Computed values

Formula & Case & Functional & Remark & Result \\
\hline
low-cristobalite SiO2 (101) facet terminated by single silanols at 4.9/nm² & W atom (in Cl4W; bonded to 4 Cl, and to O of the surface) of the adsorbed product of the step O-H* + WCl5 → O-WCl4* + HCl, areal coverage of 0.61 per square nanometer & HSE06 ΔSCF on r²SCAN+rVV10 geometries & its lab check passed, but had no case like this; its calibration, in a metal, may not carry over; the product may have lower forms; about the mean of a spin-split line; functionals disagree widely; less sure for a transition metal in a compound & BE(W 4f7/2) relative to E_vac of the surface prior to adsorption (single-line experimental calibration) 42.12 eV \\
W(110)–amorphous SiO2–W(110) junction with O added at an areal density of 1.8 nm⁻² & mean line of the regular W atoms inside the electrode in a stack & LAK ΔSCF on r²SCAN geometries & one small model of the interface; the stack has a lower, rebuilt form & W 4f7/2 core-electron binding energy (CEBE) from the Fermi level, with one-line calibration to experiment 31.18 eV \\
bare W(110) & surface W atom (bonded to 10 W, and to Cl and Al of the adsorbate; 0.1 Å above the adsorbate-free surface's top heavy atom; one of 2 alike) beside reacted AlCl3 (split into AlCl (on W) and 2 × Cl (on W)), coverage 0.88 per nm² & r²SCAN ΔSCF on r²SCAN+rVV10 geometries & its lab check passed, but had no case like this; other products may be lower & W 4f7/2 core-level binding energy (CLBE, Fermi-level reference, aligned to one measured peak) 31.14 eV; W 4f7/2 relative binding energy (substrate line set to zero) -0.25 eV; W 4f7/2 XPS shift due to initial-state effects, measured from the substrate's own peak -0.13 eV; ΔBE_final(W 4f7/2) vs. substrate peak -0.12 eV \\
monoclinic HfO2(010) between W(110) electrodes & W atom (bonded to 2 O at 2.21 to 2.23 Å, 7 W at 2.74 to 3.35 Å and 1 Hf at 3.61 Å; in the electrode's outer plane) in a stack & LAK ΔSCF on r²SCAN geometries & atoms' shifts narrowly missed their lab check; one small model of the interface & W 4f7/2 core-electron binding energy (CEBE) from the Fermi level, with one-line calibration to experiment 31.59 eV; W 4f binding energy shift relative to the average peak position in the electrode interior 0.52 eV \\